Calculated properties

Q: What does PBEsol give for Co1 Ni2 Si4 Zr1 (Pmm2) (on the lattice of CoPtNi2Si4)?
A: The average nearest-neighbour interatomic distance is 2.213 Å and the average distance from the Zr site to its 10 nearest neighbors is 2.687 Å.

Task: estimate the r2SCAN result for WMo3 (P2/m) (+1.5% uniaxial strain along [001], other dimensions held).
Answer: average nearest-neighbour interatomic distance 2.742 Å, d_min(Mo–first shell) 2.742 Å and maximum distance from Mo to its first-shell neighbors 2.773 Å

Q: What does r2SCAN give for La1 O8 Ta2 Y1 (C2) (+2% biaxial strain in the (001) plane, other dimensions held)?
A: The average nearest-neighbour interatomic distance is 1.983 Å, the d_min(Y–first shell) is 2.354 Å and the maximum distance from Y to its first-shell neighbors is 2.526 Å.

Q: What does r²SCAN+D3(BJ) give for CuSF (C2/m)?
A: The average nearest-neighbour interatomic distance is 1.946 Å and the avg. 1NN shell distance (S site) is 1.990 Å.

Task: estimate the r2SCAN result for B12 Ti1 (Fm-3m) (on the lattice of HfB12).
Answer: average nearest-neighbour interatomic distance 1.755 Å and average distance from the Ti site to its 24 nearest neighbors 2.736 Å

Task: estimate the r2SCAN result for Ag2 Al6 Co1 Ru1 (P3m1) (-3.6% biaxial strain in the (10-10) plane, other dimensions held).
Answer: average nearest-neighbour interatomic distance 2.420 Å, d_min(Al–first shell) 2.367 Å and maximum distance from Al to its first-shell neighbors 2.794 Å

Q: What does PBEsol give for Ca3 Co1 O1 (Pm-3m) (spins up-up-down)?
A: The average nearest-neighbour interatomic distance is 2.531 Å.

Task: estimate the r2SCAN result for Lu6As2Sb3Bi (C2/m) (on the lattice of Y6As2Sb3Bi).
Answer: average nearest-neighbour interatomic distance 2.977 Å and average distance from the Lu site to its 6 nearest neighbors 3.053 Å

Task: estimate the r2SCAN result for Al3 In4 P6 Sb1 (R3m) (on the lattice of In4Al3As6Sb).
Answer: average nearest-neighbour interatomic distance 2.522 Å and average distance from the P site to its 4 nearest neighbors 2.576 Å

Q: What does r2SCAN give for YGe2 (P6/mmm) (on the lattice of YSi2)?
A: The average nearest-neighbour interatomic distance is 2.598 Å and the average distance from the Ge site to its 3 nearest neighbors is 2.355 Å.

Task: estimate the r2SCAN result for ordered HgS0.75Te0.125Se0.125 (Pm) (remark: doubtful: two programs disagree under PBEsol).
Answer: average nearest-neighbour interatomic distance 2.588 Å and unit-cell parameter c 14.23 Å

Q: What does r²SCAN+D3(BJ) give for α-stannous oxide (+3.6% shear strain between [001] and [110])?
A: The average nearest-neighbour interatomic distance is 2.215 Å, the d_min(O–first shell) is 2.215 Å and the maximum distance from O to its first-shell neighbors is 2.218 Å.

Q: What does r2SCAN give for distrontium iridium tetroxide (P4/mmm) (-3% biaxial strain in the (100) plane, other dimensions held)?
A: The average nearest-neighbour interatomic distance is 2.111 Å, the d_min(Ir–first shell) is 1.909 Å and the maximum distance from Ir to its first-shell neighbors is 1.909 Å.

Task: estimate the r2SCAN result for Ru3 V1 (P6_3/mmc) (+5.4% shear strain between [0001] and [11-20]).
Answer: average nearest-neighbour interatomic distance 2.545 Å, d_min(Ru–first shell) 2.533 Å and maximum distance from Ru to its first-shell neighbors 2.760 Å

Task: estimate the r2SCAN result for Co4 Mo3 Ni5 (P4/mmm) (-2.25% uniaxial strain along [110], other dimensions held).
Answer: average nearest-neighbour interatomic distance 2.458 Å, d_min(Ni–first shell) 2.458 Å and maximum distance from Ni to its first-shell neighbors 2.579 Å

Task: estimate the r2SCAN result for F4 H1 Tl5 (C2/m) (on the lattice of Cs5HF4).
Answer: average nearest-neighbour interatomic distance 2.416 Å and average distance from the Tl site to its 6 nearest neighbors 3.038 Å

Task: estimate the HSE06 result for K2 P2 Rb2 Zn1 (R-3m) (+3.6% uniaxial strain along [1-100], other dimensions held).
Answer: average nearest-neighbour interatomic distance 2.872 Å, d_min(Zn–first shell) 2.219 Å and maximum distance from Zn to its first-shell neighbors 2.219 Å

Q: What does HSE06 give for bismuth(III) arsenate (I4_1/amd) (on the lattice of BiTaO4)?
A: The average nearest-neighbour interatomic distance is 1.850 Å.

Task: estimate the r²SCAN+D3(BJ) result for WMo3S6Se2 (Imm2) (+3.6% shear strain between [001] and [100]).
Answer: average nearest-neighbour interatomic distance 2.410 Å, d_min(S–first shell) 2.387 Å and maximum distance from S to its first-shell neighbors 2.424 Å

Q: What does PBEsol give for ordered AgGaSe0.25S0.25Te1.5 (Pm) (on the lattice of In4Ga4SeSTe6)?
A: The average nearest-neighbour interatomic distance is 2.639 Å and the average distance from the Ag site to its 6 nearest neighbors is 2.931 Å.

Q: What does r2SCAN give for niobium gallium carbide (R-3m) (on the lattice of V2GaC)?
A: The average nearest-neighbour interatomic distance is 2.214 Å and the average distance from the Nb site to its 3 nearest neighbors is 2.077 Å.

Q: What does HSE06 give for Ge1 Mg2 Te4 (I-42m) (on the lattice of Mg2SiTe4)?
A: The average nearest-neighbour interatomic distance is 2.642 Å and the average distance from the Ge site to its 4 nearest neighbors is 2.582 Å.

Q: What does PBEsol give for Fe1 Mg2 O4 (Cmmm) (spins up-up-down)?
A: The average nearest-neighbour interatomic distance is 1.945 Å.

Task: estimate the r2SCAN result for Ca1 N2 Zr1 (R-3m) (on the lattice of SrZrN2).
Answer: average nearest-neighbour interatomic distance 2.381 Å and average distance from the Ca site to its 6 nearest neighbors 2.605 Å